Computed values

Crystal  Symmetry  Case  Method  Remark  Result
manganese platinum sulfide (Mn₃PtS₈)  R-3m  -  HSE06  -  magnetic moment per atom 0.8 μ_B/atom
CoI₂O₆  P2₁  -  PBEsol+DMFT  -  highest long-lived on-site d-electron moment in the paramagnetic (PM) phase 2.872 μ_B; maximum equal-time d-shell moment 2.897 μ_B
Ca-Pd-Sn compound CaPdSn  P31m  substitutional Ag impurity at the Pd site (next to 6 Ca and 3 Sn), 1 in 9  PBEsol  -  substitution energy 0.9 eV
YSc3In2N6  Pm  Pb substituting for In (site 2 of 2), 1 in 4  r²SCAN  -  lattice constant a 5.679 Å; length of lattice vector b 3.307 Å; unit cell dimension c 8.070 Å; mean distance between the dopant and its 6 nearest neighbours 2.406 Å; per-atom volume change ΔV/V0 2.373 %
Sc-Zr-Zn compound ScZr₂Zn₃  P4/mmm  -  r²SCAN  -  DOS within ~0.4 eV of EF 0.672 states/eV per atom
Zn₅S₂SeTe₂  Cm  substitutional I impurity at the S site (site 1 of 2), 1 in 6  PBEsol  -  substitution energy 1.9 eV
ytterbium aluminum germanide (YbAl₂Ge₂)  -  (0001) thin film, about 14 Å thick, with Cd for the outermost Al  PBEsol  -  mean nearest-neighbour distance 2.615 Å; thickness between the outermost atoms 11.84 Å; nearest-neighbour distance from a substitution site to the rest of the slab 2.551 Å
BaZnSn2  Cmcm  (001) surface, 9.5 Å film  HSE12s  doubtful: it includes the strain energy of another functional's geometry  surface energy γ 0.6 J/m2
tantalum vanadium telluride (TaV₃Te₈)  R-3m  freestanding sheet, 2 layers  r2SCAN+D3(BJ)  doubtful: the cells may differ in a second way, such as a distortion that only some of them made, so their differences needn't come from the stated change  cleaving energy 0.3 J/m2
Mg₂Pb₃S₃Se₂  R3m  -  PBEsol  -  CBM effective mass 0.27 mₑ
1T-SiTe₂  P-3m1  -  OFR2  -  DOS within ~0.4 eV of EF 0.457 states/eV per atom
palladium platinum germanide (PdPtGe)  P6₃mc  -  PBEsol  -  DOS within ~0.4 eV of EF 0.344 states/eV per atom
Ti-Ru-Ir compound Ti₄Ru₂Ir  P-1  -  GAM  doubtful: it includes the strain energy of another functional's geometry  energy relative to the composition-weighted average of Ti₄Ir₃ and Ti₄Ru₃ in their R-3 forms -34.24 meV/atom
niobium selenide (Nb₃Se₂)  I4/mmm  -  MS2  -  DOS within ~0.4 eV of EF 0.513 states/eV per atom
Cu₂HgGeSe₂Te₂  C2  -  BEEF-vdW  -  DOS within ~0.4 eV of EF 0.146 states/eV per atom
ZnSiO3  Ibam  Mo substituting for Si, 1 in 8  HSE06  -  computed largest Eg near the Fermi energy 2.753 eV; computed gap between the highest occupied and lowest unoccupied levels 2.356 eV; cell spin magnetic moment 2 μ_B; maximum spin magnetic moment on a single atom 1.074 μ_B
ScBN₂(11-20) slab  P3m1  9.1 Å film  HSE06  -  computed band gap 1.8 eV
BeZn₂SSe₂  Imm2  -  PBEsol  -  incompressibility 74 GPa
Fe-Co-Al compound FeCo₂Al₃  P4/mmm  (110)-oriented surface, 4.0 Å film  PET-OMat-S (machine-learned potential)  -  surface energy γ 2.0 J/m2
Zr-Ni-Au compound Zr₂Ni₂Au  P4/mbm  substitutional Ti impurity at the Zr site, 1 in 12  r²SCAN  -  substitution energy 0.4 eV
barium copper zinc oxide (Ba₂CuZnO₄)  P4/mmm  neutral O vacancy (5-fold site), 32-atom cell  r2SCAN+D3(BJ)  -  DOS within ~0.4 eV of EF 0.100 states/eV per atom
CrRu2Sn  R-3m  -  r²SCAN  doubtful: the average over energy may be far from the value at the Fermi level itself, and can even change the other way  DOS within ~0.4 eV of EF 0.336 states/eV per atom
ilmenite-type ZnGeO₃  -  substitutional Ta impurity at the Zn site, 1 in 8  PBEsol  -  substitution energy 0.6 eV
palladium gold selenide (Pd₂AuSe₃)  P-3m1  -  r²SCAN  -  DOS within ~0.4 eV of EF 0.329 states/eV per atom